1. Si: the Si(001) surface with 2 F and 1 Si added, structure c36c48: PBEsol E_rel (start = 0) -2.36 eV
2. HfO2: polar orthorhombic HfO2 with 1 N, 1 Zr and 1 H added, and 1 Hf and 1 O removed, structure b05992: PBEsol E_rel (start = 0) 0.27 eV